rVV10 predicts that ordered HfS1.5Te0.5 (space group P3m1) has a formation energy of -1.25 eV/atom. r2SCAN predicts that Al2MnNi3 (space group P4/mmm) ([100] axis strained by -2.25%, remaining dimensions unchanged) has a net magnetic moment of 0.76 μB/atom. r2SCAN gives W2C (space group P-31m) (-1.5% biaxial strain in the (0001) plane) a density of states within about 0.2 eV of the Fermi level of 0.558 states/eV per atom, an energy relative to the unstrained cell of 9.340 meV/atom and a mean in-plane stress, positive in tension of -7.729 GPa. PW91 gives PtAl (space group P4/mmm) (on the lattice of PtFe) a density of states within about 0.4 eV of the Fermi level of 0.279 states/eV per atom.